Simulation summary

Within hybrid DFT (HSE06), PbBi2CdO6 in R3 is found to have a theoretical direct band gap of 2.78 eV.